compound & symmetry & case & theory & remark & result \\
\hline
In₂BaTe₄ & P4/nbm & neutral tellurium monovacancy (VTe), periodic cell with 28 atoms & r2SCAN & - & mean outward shift of the defect site's first shell of neighbours -0.282 Å; largest shift of a host atom 0.412 Å \\
CoRhY₂C & P4/mmm & neutral cobalt monovacancy (VCo), periodic cell with 30 atoms & r2SCAN & - & mean outward shift of the defect site's first shell of neighbours 0.047 Å; largest shift of a host atom 0.047 Å \\
Ge₇C & R3m & neutral carbon monovacancy (VC), biaxial ε_∥ = -1.6% on (111), 32 atoms/cell & PBEsol & - & mean outward shift of the defect site's first shell of neighbours -0.235 Å; largest shift of a host atom 0.251 Å \\
Al₆P₃As₂Sb & Cm & neutral arsenic-on-phosphorus antisite (AsP) (site 2 of 3), periodic cell with 72 atoms & HSE06 & - & mean outward shift of the defect site's first shell of neighbours 0.061 Å; largest shift of a host atom 0.067 Å \\
GaAg₂Mg₆ & P-3m1 & neutral magnesium monovacancy (VMg) (next to 4 Ag and 10 Mg), periodic cell with 36 atoms & r2SCAN & - & mean outward shift of the defect site's first shell of neighbours -0.103 Å; largest shift of a host atom 0.555 Å \\
Cr₃Se₈ & R-3 & neutral chromium monovacancy (VCr), periodic cell with 33 atoms & PBEsol & - & mean outward shift of the defect site's first shell of neighbours 0.053 Å; largest shift of a host atom 0.167 Å \\
TiNi4Cu & F-43m & neutral Cu-on-Ni antisite, 24-atom cell & r2SCAN & - & mean outward shift of the defect site's first shell of neighbours 0.011 Å; largest shift of a host atom 0.035 Å \\
NaZnSeH & R-3m & neutral Na-on-Zn antisite, 32-atom cell & r2SCAN & doubtful: the result may have an error that comes from the set-up or the analysis & mean outward shift of the defect site's first shell of neighbours 0.602 Å \\
AgPd₃Ca₂As₄ & P-4m2 & neutral arsenic-on-silver antisite (AsAg), periodic cell with 40 atoms & r2SCAN & - & mean outward shift of the defect site's first shell of neighbours 0.069 Å; largest shift of a host atom 0.288 Å \\
Sb4SeTe5 & Cm & neutral Te vacancy (site 1 of 5), 30-atom cell & HSE06+D3 & - & mean outward shift of the defect site's first shell of neighbours -0.132 Å; largest shift of a host atom 0.420 Å \\
YLaBa₂Se₄ & P2/m & neutral yttrium-on-barium antisite (YBa) (site 1 of 2), periodic cell with 32 atoms & r2SCAN & - & mean outward shift of the defect site's first shell of neighbours -0.185 Å; largest shift of a host atom 0.187 Å \\
Ga8TeSe5S2 & P3m1 & neutral Se vacancy (site 1 of 5), 48-atom cell & r2SCAN+D3(BJ) & - & mean outward shift of the defect site's first shell of neighbours -0.406 Å; largest shift of a host atom 0.407 Å \\
TaMo2 & I4/mmm & neutral Ta-on-Mo antisite, 27-atom cell & r2SCAN & - & mean outward shift of the defect site's first shell of neighbours 0.023 Å; largest shift of a host atom 0.024 Å \\
SnTa₃ & P4/mmm & neutral tantalum monovacancy (VTa) (site 1 of 2), periodic cell with 32 atoms & r2SCAN & - & mean outward shift of the defect site's first shell of neighbours -0.045 Å; largest shift of a host atom 0.086 Å \\
Zn₂Au₄LaMg & R-3m & neutral lanthanum monovacancy (VLa), periodic cell with 32 atoms & r2SCAN & - & mean outward shift of the defect site's first shell of neighbours -0.027 Å; largest shift of a host atom 0.173 Å \\
PdTi₂ZrO & I4/mcm & neutral zirconium-on-palladium antisite (ZrPd), periodic cell with 30 atoms & r2SCAN & - & mean outward shift of the defect site's first shell of neighbours 0.032 Å; largest shift of a host atom 0.071 Å \\
CuSO₃ & C2/m & neutral copper monovacancy (VCu), periodic cell with 30 atoms & rVV10 & - & mean outward shift of the defect site's first shell of neighbours 0.129 Å; largest shift of a host atom 0.389 Å \\
PdCa₃Ba & Pm-3m & neutral palladium monovacancy (VPd), periodic cell with 40 atoms & r2SCAN & - & mean outward shift of the defect site's first shell of neighbours 0.041 Å; largest shift of a host atom 0.041 Å \\
TaNbRu4Rh2 & Pmm2 & neutral Nb vacancy, 32-atom cell & r2SCAN & - & mean outward shift of the defect site's first shell of neighbours -0.070 Å; largest shift of a host atom 0.104 Å \\
In₅NP₂As₂ & Cm & neutral indium monovacancy (VIn) (site 3 of 5), periodic cell with 30 atoms & r2SCAN & - & mean outward shift of the defect site's first shell of neighbours -0.734 Å; largest shift of a host atom 2.295 Å \\
Nb₃HfC₂N₂ & Cm & neutral carbon-on-nitrogen antisite (CN) (next to 2 Hf and 4 Nb), periodic cell with 32 atoms & r2SCAN & - & mean outward shift of the defect site's first shell of neighbours -0.014 Å; largest shift of a host atom 0.061 Å \\
Ga₃InSe₄Te₂ & Cm & neutral tellurium monovacancy (VTe) (next to 1 Ga and 2 In), periodic cell with 30 atoms & r2SCAN & - & mean outward shift of the defect site's first shell of neighbours -0.124 Å; largest shift of a host atom 0.583 Å \\
Al₆Ni₃Co₂Rh & Amm2 & neutral rhodium-on-cobalt antisite (RhCo) (site 1 of 2), periodic cell with 24 atoms & r2SCAN & - & mean outward shift of the defect site's first shell of neighbours 0.046 Å; largest shift of a host atom 0.047 Å \\
Pb₄Mg₄S₇Se & C2/m & neutral magnesium monovacancy (VMg) (next to 5 S and 1 Se), periodic cell with 32 atoms & r2SCAN & - & mean outward shift of the defect site's first shell of neighbours 0.127 Å; largest shift of a host atom 0.194 Å \\